DFT results

With PET-OMat-S (machine-learned potential), we obtain for the (10-10) surface of Zr3RhCo2Ga3 (P-62m) (12.0 Å film) a surface formation energy of 1.89 J/m2.